Computed values

* LaCoCd5 (P4/mmm): PET-OMat-S (machine-learned potential) isotropic shear modulus μ (Hill approximation) 19.61 GPa, modulus of elasticity (Hill average) 52.22 GPa, single-crystal elastic constant C11 75.23 GPa, single-crystal elastic constant C12 34.34 GPa, single-crystal elastic constant C13 43.66 GPa, single-crystal elastic constant C33 72.17 GPa
* BaAgP (P6_3/mmc): PET-OMAD-S (machine-learned potential) isotropic shear modulus μ (Hill approximation) 31.54 GPa, modulus of elasticity (Hill average) 79.06 GPa, single-crystal elastic constant C11 113.3 GPa, single-crystal elastic constant C12 36.54 GPa, single-crystal elastic constant C13 32.41 GPa, single-crystal elastic constant C33 67.69 GPa
* Ta2CrRu (P4/mmm): SevenNet-0 (machine-learned potential) isotropic shear modulus μ (Hill approximation) 50.33 GPa, modulus of elasticity (Hill average) 141.7 GPa, single-crystal elastic constant C11 326.3 GPa, single-crystal elastic constant C12 221.7 GPa, single-crystal elastic constant C13 223.4 GPa, single-crystal elastic constant C33 320.3 GPa
* MgCd2ZnTe4 (R3m): SevenNet-l3i5+D3(BJ) (machine-learned potential) isotropic shear modulus μ (Hill approximation) 12.46 GPa, modulus of elasticity (Hill average) 33.89 GPa, single-crystal elastic constant C11 60.81 GPa, single-crystal elastic constant C12 31.66 GPa, single-crystal elastic constant C13 27.62 GPa, single-crystal elastic constant C33 66.84 GPa
* PbB2GeO6 (R-3): MACE-MPA-0 (machine-learned potential) isotropic shear modulus μ (Hill approximation) 54.01 GPa, modulus of elasticity (Hill average) 140.8 GPa, single-crystal elastic constant C11 263.6 GPa, single-crystal elastic constant C12 77.89 GPa, single-crystal elastic constant C13 83.31 GPa, single-crystal elastic constant C33 126.9 GPa
* In2AlPTe3 (Cm): DFT-PBEsol isotropic shear modulus μ (Hill approximation) 19.92 GPa, modulus of elasticity (Hill average) 50.83 GPa, Voigt-Reuss-Hill Poisson ratio ν_VRH 0.276, polycrystalline longitudinal sound velocity 3.490 km s⁻¹, polycrystalline shear wave velocity 1.942 km s⁻¹, Debye temperature (elastic) 207.0 K
* SnSSe (I2_12_12_1): PET-OMAD-S (machine-learned potential) isotropic shear modulus μ (Hill approximation) 9.92 GPa, modulus of elasticity (Hill average) 24.56 GPa, Voigt-Reuss-Hill Poisson ratio ν_VRH 0.239, polycrystalline longitudinal sound velocity 2.557 km s⁻¹, polycrystalline shear wave velocity 1.498 km s⁻¹, Debye temperature (elastic) 161.3 K
* ordered SrCdSi0.25Ge0.75 (I4mm): SevenNet-0 (machine-learned potential) isotropic shear modulus μ (Hill approximation) 14.70 GPa, modulus of elasticity (Hill average) 39.70 GPa, single-crystal elastic constant C11 59.46 GPa, single-crystal elastic constant C12 37.91 GPa, single-crystal elastic constant C13 35.79 GPa, single-crystal elastic constant C33 58.79 GPa
* half-Heusler TiIrAs (F-43m): MACE-MPA-0 (machine-learned potential) isotropic shear modulus μ (Hill approximation) 42.71 GPa, modulus of elasticity (Hill average) 119.4 GPa, single-crystal elastic constant C11 256.4 GPa, single-crystal elastic constant C12 165.0 GPa, single-crystal elastic constant C44 40.82 GPa, Voigt-Reuss-Hill Poisson ratio ν_VRH 0.398
* ordered In0.75Ga0.25Se0.5S0.5 (R3m): rVV10 isotropic shear modulus μ (Hill approximation) 15.95 GPa, modulus of elasticity (Hill average) 40.70 GPa, single-crystal elastic constant C11 71.70 GPa, single-crystal elastic constant C12 22.66 GPa, single-crystal elastic constant C13 14.92 GPa
* AgLiCdSiS4 (I-4): MACE-MPA-0 (machine-learned potential) isotropic shear modulus μ (Hill approximation) 17.39 GPa, modulus of elasticity (Hill average) 46.18 GPa, single-crystal elastic constant C11 63.26 GPa, single-crystal elastic constant C12 42.20 GPa, single-crystal elastic constant C13 34.71 GPa, single-crystal elastic constant C33 55.42 GPa
* Y4GeO8 (C2/m): DFT-PBEsol isotropic shear modulus μ (Hill approximation) 54.29 GPa, modulus of elasticity (Hill average) 143.9 GPa, Voigt-Reuss-Hill Poisson ratio ν_VRH 0.325, polycrystalline longitudinal sound velocity 6.385 km s⁻¹, polycrystalline shear wave velocity 3.248 km s⁻¹